Calculated properties

Compound, Space group, Theory, Remark, Result
β-CdP2, "P43212, tetragonal", r2SCANh, -, E_f -0.22 eV atom⁻¹
kieserite-type FeSO4·H2O, -, PBE+D3, D3 may have made this false, Fe spin magnetic moment m_s 3.34 Bohr magnetons